DFT results

Compound, Space group, Method, Remark, Energy of mixing from AlAs and GaAs in the Fm-3m structure [meV/atom]
ordered Al0.75Ga0.25As, Pm-3m, DFT-PBEsol, doubtful, 2.596